First-principles data

crystal; space group; system; theory; result
BaCu2Al; -; (10-10) slab, thickness t ≈ 7 Å (ordered-cell indices), Ag substitution at the outermost Cu sites; PBEsol; "mean nearest-neighbour (NN) spacing 2.694 angstrom; thickness d from the bottommost to the topmost atom 6.234 angstrom; nearest-neighbor distance between a substituted site and the rest of the film 2.590 angstrom"
ScZnIn2; Cmcm; (001) surface, 9.9 Å film; r2SCAN; "mean nearest-neighbour (NN) spacing 2.943 angstrom; z_max − z_min of the slab's atomic positions 7.815 angstrom; smallest interatomic separation 2.867 angstrom"
cubic calcium difluoride (311); -; 8.2 Å thick layer; HSE06; "mean nearest-neighbour (NN) spacing 2.215 angstrom; z_max − z_min of the slab's atomic positions 7.293 angstrom; smallest interatomic separation 2.112 angstrom"
orthorhombic InGaS3; Cmc21, No. 36; isolated sheet, 1L; r2SCAN+D3(BJ); "mean nearest-neighbour (NN) spacing 2.329 angstrom; thickness d from the bottommost to the topmost atom 7.138 angstrom; length of lattice vector a 3.752 angstrom; b-axis lattice constant 6.165 angstrom"
tetragonal La2Zn2In (100); P4/mbm, No. 127; 7.2 Å thick layer; r2SCAN; "mean nearest-neighbour (NN) spacing 2.844 angstrom; z_max − z_min of the slab's atomic positions 5.891 angstrom; smallest interatomic separation 2.548 angstrom"
orthorhombic Fe6Pt5Ni (001); Immm, No. 71; 11.2 Å thick layer; r2SCAN; "mean nearest-neighbour (NN) spacing 2.596 angstrom; z_max − z_min of the slab's atomic positions 9.550 angstrom; smallest interatomic separation 2.553 angstrom"
trigonal BaRhO6I (11-20); P312, No. 149; 7.9 Å thick layer; r2SCAN; "mean nearest-neighbour (NN) spacing 1.952 angstrom; z_max − z_min of the slab's atomic positions 7.627 angstrom; smallest interatomic separation 1.760 angstrom"
orthorhombic Sc3As2Se (010); Immm, No. 71; 10.8 Å thick layer; r2SCAN; "mean nearest-neighbour (NN) spacing 2.664 angstrom; z_max − z_min of the slab's atomic positions 8.488 angstrom; smallest interatomic separation 2.597 angstrom"
monoclinic Pb4Cd2S3Se3 (010); C2/m, No. 12; 12.4 Å thick layer; r2SCAN; "mean nearest-neighbour (NN) spacing 2.714 angstrom; z_max − z_min of the slab's atomic positions 10.43 angstrom; smallest interatomic separation 2.539 angstrom"
MgZn2N2; P-3m1; (10-11) surface, 7.7 Å film; HSE06; "mean nearest-neighbour (NN) spacing 2.070 angstrom; z_max − z_min of the slab's atomic positions 6.447 angstrom; smallest interatomic separation 1.994 angstrom"
orthorhombic Pt5NiGe4 (010); Amm2, No. 38; 6.9 Å thick layer; r2SCAN; "mean nearest-neighbour (NN) spacing 2.440 angstrom; z_max − z_min of the slab's atomic positions 5.123 angstrom; smallest interatomic separation 2.340 angstrom"
monoclinic KAuBr3 (100); C2/m, No. 12; 21.5 Å thick layer; r2SCAN; "mean nearest-neighbour (NN) spacing 2.626 angstrom; z_max − z_min of the slab's atomic positions 21.36 angstrom; smallest interatomic separation 2.424 angstrom"
CdSnO3; R3c; (11-20) surface, 11.1 Å film; HSE06; "mean nearest-neighbour (NN) spacing 2.053 angstrom; z_max − z_min of the slab's atomic positions 10.13 angstrom; smallest interatomic separation 1.958 angstrom"
Zn2SnGeAs4; I-4; (100) surface, 14.4 Å film; HSE06; "mean nearest-neighbour (NN) spacing 2.456 angstrom; z_max − z_min of the slab's atomic positions 14.64 angstrom; smallest interatomic separation 2.335 angstrom"
tetragonal Sc5RuPd4 (110); P4/mmm, No. 123; 4.6 Å thick layer; r2SCAN; "mean nearest-neighbour (NN) spacing 2.639 angstrom; z_max − z_min of the slab's atomic positions 2.370 angstrom; smallest interatomic separation 2.580 angstrom"
orthorhombic MgZn2SSe2 (100); Imm2, No. 44; 9.9 Å thick layer; HSE06; "mean nearest-neighbour (NN) spacing 2.395 angstrom; z_max − z_min of the slab's atomic positions 8.491 angstrom; smallest interatomic separation 2.294 angstrom"